DFT results

zinc-blende boron nitride, $\mathrm{C_{B}}$ defect, defect charge -1, C in a relaxed off-site position, scattering by free carriers excluded, 1e20 defects per cm³ by PBEsol (partly with r²SCAN force constants) + T-matrix and Boltzmann transport (remark: the same calculation in r2SCAN missed its lab check on dopants that give free carriers; the defect's scattering is probably a little low) -> lattice thermal conductivity at 200 K 883 W/(m K), lattice thermal conductivity at 400 K 367 W/(m K), lattice thermal conductivity at 600 K 289 W/(m K)
4H-carborundum, $\mathrm{Pt_{C}}$ defect, polytype 4H, quasicubic carbon site, 1×10^20 charge-neutral defects per cm³, mean over all directions by PBEsol (partly with r²SCAN force constants) + T-matrix and Boltzmann transport (remark: the same calculation in r2SCAN missed its lab check; from a small supercell, whose images affect the defect strongly) -> lattice thermal conductivity at 200 K 136 W/(m K), lattice thermal conductivity at 400 K 88.0 W/(m K), lattice thermal conductivity at 600 K 67.7 W/(m K)